DFT results

Task: estimate the r2SCAN-D4//ωB97X-D3(BJ) result for the gas-phase abstraction Al(CH3)2Cl + H → Al(CH3)2 + HCl.
Answer: reaction enthalpy at 298 K 80.3 kJ/mol

Task: estimate the ωB97M(2)//PBE0-D3(BJ) result for the gas-phase reaction Mg(tBu)2 → MgH(tBu) + Me2C=CH2 (remark: not checked against measurements).
Answer: reaction enthalpy at 298 K 62.0 kJ/mol

Q: What does r2SCAN-D4//PBE0-D3(BJ) give for the gas-phase reaction WCl5 + NH3 → WCl4(NH2) + HCl (remark: not checked against measurements; spin-orbit coupling is treated only roughly)?
A: The reaction enthalpy at 298 K is -15.4 kJ/mol.

Q: What does ωB97M(2)//PBE0-D3(BJ) give for the gas-phase reaction LaEt3 + NH3 → LaEt2(NH2) + C2H6 (remark: not checked against measurements)?
A: The reaction enthalpy at 298 K is -112.6 kJ/mol.

Task: estimate the r2SCAN-D4//ωB97X-D3(BJ) result for the exchange reaction SiCl4(g) + Al(CH3)3(g) → SiCl3CH3(g) + Al(CH3)2Cl(g) (remark: not checked against measurements).
Answer: reaction enthalpy at 298 K -105.4 kJ/mol

Task: estimate the PBE0-D3(BJ) result for the gas-phase reaction Zn(nPr)Cl → ZnHCl + propene (remark: not checked against measurements).
Answer: reaction enthalpy at 298 K 109.5 kJ/mol and reaction entropy at 298 K and 1 bar 145 J/(mol K)

Q: What does r2SCAN-D4//ωB97X-D3(BJ) give for the exchange reaction MoCl5(g) + SiH2Cl2(g) → MoHCl4(g) + SiHCl3(g) (remark: not checked against measurements)?
A: The reaction enthalpy at 298 K is -26.0 kJ/mol.

Task: estimate the r2SCAN-D4//PBE0-D3(BJ) result for the gas-phase reaction WO2Cl2 → WO2Cl + Cl.
Answer: reaction enthalpy at 298 K 457.0 kJ/mol

Task: estimate the PBE0-D3(BJ) result for the gas-phase reaction Al(C2H5)2Br → Al(C2H5)(CH2)Br + CH3 (remark: not checked against measurements).
Answer: reaction enthalpy at 298 K 340.6 kJ/mol and reaction entropy at 298 K and 1 bar 171 J/(mol K)

Task: estimate the PBE0-D3(BJ) result for the gas-phase reaction P(OMe)3 + H2O → P(OH)(OMe)2 + MeOH (remark: not checked against measurements).
Answer: reaction enthalpy at 298 K 5.7 kJ/mol and reaction entropy at 298 K and 1 bar 15 J/(mol K)

Q: What does PBE0-D3(BJ)//ωB97X-D3(BJ) give for the gas-phase formation of Ti(SiHCl2)Br3 and HBr from TiBr4 and SiH2Cl2 by silylation (remark: not checked against measurements)?
A: The reaction enthalpy at 298 K is 150.9 kJ/mol.

Q: What does ωB97M(2)//PBE0-D3(BJ) give for the gas-phase reaction Hf(MeCp)2Me(OMe) + HF → Hf(MeCp)2MeF + MeOH (remark: not checked against measurements)?
A: The reaction enthalpy at 298 K is -46.8 kJ/mol.

Task: estimate the CCSD(T)//PBE0-D3(BJ) result for the gas-phase reaction TaF5 + H2O → TaF4(OH) + HF (remark: not checked against measurements).
Answer: reaction enthalpy at 298 K 23.6 kJ/mol

Task: estimate the rev-vdW-DF2//PBE0-D3(BJ) result for the gas-phase reaction Al(CH2CHCH2)I2 → AlI2 + CH2CHCH2 (remark: not checked against measurements).
Answer: reaction enthalpy at 298 K 234.7 kJ/mol

Task: estimate the CCSD(T)//PBE0-D3(BJ) result for the gas-phase reaction SbH2(iPr) → SbH3 + propene (remark: not checked against measurements).
Answer: reaction enthalpy at 298 K 90.1 kJ/mol

Q: What does CCSD(T)//PBE0-D3(BJ) give for the gas-phase reaction AsEt3 + HF → AsEt2F + C2H6?
A: The reaction enthalpy at 298 K is -39.9 kJ/mol.